Calculated properties

## SnGe6Si [R3m]
HSE06 results
volume: 23.9 Å³ per atom